When cobalt on the zinc site in cubic Zn$_3$N$_2$ (1 in 24) is calculated with r2SCAN+rVV10, the net spin magnetisation per cell is 3.074 μB and the maximum local spin moment is 2.341 μB.
We ran r²SCAN on tin on the indium site in Gd$_3$InO$_6$ (Cmc2$_1$) (1 in 4) (remark: doubtful) and found that its net spin magnetisation per cell is 85 μB.